Computed values

HoNiO₃ perovskite (space group P2₁/c, No. 14) | r2SCAN+U | density 8.63 g/cm³